formula, system, theory, remark, result
HCHO* on dmbd-precovered Ru(0001) (1.3 dmbd/nm²), "1.59 nm² cell, dmbd: 2,3-dimethylbutadiene", rev-vdW-DF2, -, q_ads (Bader) -0.67 e; work-function difference between the surface with and without the adsorbate -0.01 eV; highest adsorbate normal-mode frequency (harmonic approximation) 2949 cm⁻¹
RhCp(CO) adsorbed on Rh(100), -, rev-vdW-DF2, "a ligand is bound by another atom than usual; an adsorbate's ring lies on the surface, and has nearly left its metal", q_ads (Bader) -0.49 e; work function change upon adsorption at one adsorbate per 1.16 nm² -0.68 eV; highest adsorbate normal-mode frequency (harmonic approximation) 3067 cm⁻¹